First-principles data

With vdW-DF2, we obtain for SiH3 adsorbed on the clean Ru(0001) surface (intact molecule, surface coverage 0.99 nm^-2) (remark: at best metastable, as a reacted form is lower in r2SCAN+rVV10) a shortest bond from adsorbate H to surface Ru of 1.75 Å.
With r2SCAN, we obtain for Al-terminated CsCl-type NiAl(100) with 7.6 C atoms per nm², deposited at random and annealed (average of 2 samples, 131 Å² surface supercell) a mean Al-C bond length between added atoms and the substrate of 2.00 Å and a mean Ni-C bond length between added atoms and the substrate of 2.12 Å.
With r2SCAN, we obtain for a Zn atom (neighbours O at 1.97, 1.97, 2.00 and 2.04 Å; nearest metal Zn at 2.87 Å; 3.69 Å from the defect) at an O vacancy (charge +2; the missing O was bonded to 3 In and 1 Zn; nearest metals In at 2.0 Å, In at 2.2 Å, In at 2.6 Å, Zn at 2.8 Å and Zn at 2.9 Å) in non-crystalline In-Zn oxide of metal composition In:Zn = 1:3 (remark: not checked against measurements; a learned potential made the glass; includes a lasting rearrangement of the glass; without the cell's charged background, about 0.2 eV higher per unit of positive charge; with the core hole its sign may differ) an initial-state Zn 1s binding-energy shift (relative to its element's mean in the defect-free film) of 0.28 eV and an initial-state Zn 1s binding-energy shift (relative to the same atom without the defect) of 0.44 eV.
Calculations on P_Ga in gallium monoarsenide (net charge +1, 1 unpaired e⁻, 1E20 defects/cc, free-carrier scattering omitted) with PBEsol (partly with r2SCAN force constants) + T-matrix and Boltzmann transport (remark: the same calculation in r2SCAN missed its lab check on dopants that give free carriers; the defect's scattering is probably a little low; leaves out scattering by the defect's spin or reorientation; from a small supercell, whose images affect the defect strongly) yield a lattice thermal conductivity at 200 K of 25.8 W/(m K), a lattice thermal conductivity at 400 K of 15.0 W/(m K) and a lattice thermal conductivity at 600 K of 10.6 W/(m K).